Formula & System & Functional & Remark & Result \\
\hline
6-layer WS2 with AbA BcB AbA BcB AbA BcB stacking & stacking notation starts at the bottom, capitals mark anions & r²SCAN+rVV10 & not checked against measurements & V_5 − V_4 (mean electrostatic potential at each layer's atoms, layers numbered from the bottom) 54.0 mV; areal density of electrons transferred upward from layer 4 to layer 5 -1.73 ×10¹² cm⁻²; V_6 − V_5 (mean electrostatic potential at each layer's atoms, layers numbered from the bottom) -60.3 mV; areal density of electrons transferred upward from layer 5 to layer 6 1.72 ×10¹² cm⁻² \\
5-layer stack of MoS2 in AbA CaC BcB CbC BcB stacking & stacking notation starts at the bottom, capitals mark anions & r²SCAN+rVV10 & not checked against measurements & V_5 − V_4 (mean electrostatic potential at each layer's atoms, layers numbered from the bottom) -7.4 mV; areal density of electrons transferred upward from layer 4 to layer 5 0.07 ×10¹² cm⁻² \\
AbA CaC AcA CaC AbA polytype of 5-layer WSe2 & stacking notation starts at the bottom, capitals mark anions & r²SCAN+rVV10 & not checked against measurements & V_5 − V_4 (mean electrostatic potential at each layer's atoms, layers numbered from the bottom) -53.8 mV; areal density of electrons transferred upward from layer 4 to layer 5 1.49 ×10¹² cm⁻² \\
5-layer stack of BN in Ab Bc Ca Bc Ca stacking & stacking notation starts at the bottom, capitals mark anions & r²SCAN+rVV10 & not checked against measurements & V_5 − V_4 (mean electrostatic potential at each layer's atoms, layers numbered from the bottom) 90.2 mV; areal density of electrons transferred upward from layer 4 to layer 5 -2.98 ×10¹² cm⁻² \\